Crystal & Space group & Case & Method & Surface energy [J/m²] \\
\hline
Ba2IrNiZn6 & R-3m & (11-20) surface, 6.6 Å film & DFT-PBEsol & 1.00 \\